Task: estimate the r2SCAN result for the exchange of a solute Rh atom with a neighboring Au vacancy in cubic gold (space group Fm-3m, cubic) (2.92 Å jump with fractional vector 0, 0.5, 0.5) (remark: not checked against measurements; may depend on the cell's size).
Answer: activation barrier for the jump 1.16 eV

Task: estimate the r2SCAN result for a single Al self-diffusion hop by the vacancy mechanism in tetragonal tantalum trialuminide (space group I4/mmm, tetragonal) (2.71 Å jump with fractional vector -0.5, -0.5, 0, from the 4d Al site to an equivalent one, D022 structure) (remark: not checked against measurements).
Answer: activation barrier for the jump 0.65 eV